DFT results

Ag3ScO3 (P2_1/m) by r²SCAN+rVV10 → calculated band gap 0.34 eV
Hf5Fe2Cu (P6_3/mmc) by DFT-r2SCAN → formation energy 0.15 eV per atom
LiAl3B6O12(OH)4 (R3m) by DFT-r2SCAN → density 3.37 g/cm³, energy above competing phases 43 meV/atom, cohesive energy 5.91 eV/atom
SrVO3 (P63/mmc) by DFT-r2SCAN → bulk modulus 143 GPa
YMn4Sn (F-43m) by DFT-r2SCAN → density 6.48 g/cm³, energy above competing phases 175 meV/atom, cohesive energy 3.49 eV/atom, states at Fermi level 0.68 per eV per atom
Na2Mg3Pb2 (P4_2/mcm) by DFT-r2SCAN → volume 25.7 Å³ per atom
orthorhombic Ca2Si(0 0 1) surface (Pnma) by DFT-r2SCAN → surface energy 0.74 J/m²
FeNb2O7 (P-1) by r²SCAN+U+rVV10 → volume 11.6 Å³ per atom
TlRuO4 (P2/c) by DFT-r2SCAN → formation energy -0.93 eV per atom
MnAs2 (Pnnm) by DFT-PBEsol → net magnetic moment 0.33 μB per atom
Mn6CrO7 (C2/m) by r²SCAN+U → density 5.35 g/cm³, energy above competing phases 73 meV/atom
Si3As2S3 (C2) by DFT-r2SCAN → formation energy -0.42 eV per atom